Computed values

1. orthorhombic Nd5Tl2Te2 (space group Cmce): r²SCAN+rVV10 shear modulus 24 GPa, tensile modulus 63 GPa
2. monoclinic Ca2NiGe2 (space group C2/m): r²SCAN+rVV10 average volume per atom 20.4 Å³/atom